Q: What does optB88-vdW//rev-vdW-DF2 give for the step in which adsorbed RuHF4 and adsorbed H react to give adsorbed RuF4 and adsorbed H2 on Ru(0001) (remark: the same calculation in rev-vdW-DF2 missed its lab check; the saddle has no imaginary mode on a rigid slab)?
A: The E_act vs. separately adsorbed reactants is 0.97 eV.

Q: What does optB88-vdW//rev-vdW-DF2 give for the step in which adsorbed CHC(O)CHCC and adsorbed O react to give adsorbed CCCHC(C)O and adsorbed OH on Rh(100) (remark: the same calculation in rev-vdW-DF2 missed its lab check)?
A: The E_act vs. separately adsorbed reactants is 0.87 eV.

Task: estimate the rev-vdW-DF2 result for the reaction MoF6(a) + Si(a) → MoF5(a) + SiF(a) on Mo/Si-terminated (110) tetragonal MoSi2 (remark: this method missed its lab check; a lower path, on which other bonds change too, may exist; the barrier may be too low, as DFT didn't follow the whole path).
Answer: E_act vs. separately adsorbed reactants 0.75 eV

Task: estimate the RPBE//rev-vdW-DF2 result for the reaction Al(C2H5)3* + RuCl4* → Al(C2H5)3Cl* + RuCl3* on the Al/Ru-terminated RuAl(110) surface (remark: close to its periodic image, so may depend on the cell's size; the path's real top is probably higher; only an estimate, as no saddle converged; further bonds break past the saddle).
Answer: E_act vs. separately adsorbed reactants 2.30 eV

Q: What does r2SCAN+rVV10//rev-vdW-DF2 give for the reaction Ir(EtCp)(chd)* + O* → Ir(chd)* + cyclo[C(CH2CH3)(O)CHCHCHCH]* on Ir(211) precovered with 7.7 O per nm² (1.82 nm² cell, chd: 1,3-cyclohexadiene) (remark: the same calculation in rev-vdW-DF2 missed its lab check on clean surfaces' barriers; an adsorbate's ring lies on the surface, and has nearly left its metal; the path may rise further; only an estimate, as no saddle converged)?
A: The E_act vs. separately adsorbed reactants is 3.35 eV.

Q: What does rev-vdW-DF2 give for the step in which adsorbed MoI2 and adsorbed H react to give adsorbed MoI and adsorbed HI on Mo(111) (remark: this method missed its lab check)?
A: The E_act vs. separately adsorbed reactants is 2.49 eV.

Task: estimate the r2SCAN+rVV10//rev-vdW-DF2 result for the reaction AlH3Cl* + NiCl* → AlH2Cl* + NiHCl* on Al-terminated Ni2Al3(10-11) (remark: the same calculation in rev-vdW-DF2 missed its lab check).
Answer: E_act vs. separately adsorbed reactants 0.63 eV

Task: estimate the rev-vdW-DF2 result for the reaction Al(N(CH3)2)2* + ZrCl4* → Al(N(CH3)2)2Cl* + ZrCl3* on Al-terminated D023-ZrAl3(110) (remark: this method missed its lab check).
Answer: E_act vs. separately adsorbed reactants 0.71 eV

Task: estimate the rev-vdW-DF2 result for the reaction of adsorbed H2 with adsorbed Cl to give adsorbed HCl and adsorbed H on the (0001) surface of Ti5Si3 terminated by both Si and Ti (remark: this method missed its lab check; the program warned about an electronic state; only an estimate, as no saddle converged).
Answer: E_act vs. separately adsorbed reactants 1.59 eV

Task: estimate the RPBE//rev-vdW-DF2 result for the surface reaction Ni(tmeda)Cl2(a) + Al(C2H5)3(a) → Ni(tmeda)Cl(a) + Al(C2H5)3Cl(a) on a slab of Al-terminated NiAl(100) (tmeda: tetramethylethylenediamine) (remark: the barrier may be far too high, as the path may not begin at the reactant's lowest pose).
Answer: E_act vs. separately adsorbed reactants 0.70 eV

Q: What does rev-vdW-DF2 give for the NH3(a) + I(a) → NH2(a) + HI(a) step on the Si termination of HfSi(210) (axis lengths b < c < a) (remark: this method missed its lab check; a lower minimum lies just before the saddle)?
A: The E_act vs. separately adsorbed reactants is 1.74 eV.

Task: estimate the RPBE//rev-vdW-DF2 result for the reaction Pt(MeCp)(CH3)3* + O* → Pt(CH3)3* + cyclo[C(CH3)(O)CHCHCHCH]* on Pt(111) (remark: only an estimate, as no saddle converged).
Answer: E_act vs. separately adsorbed reactants 0.84 eV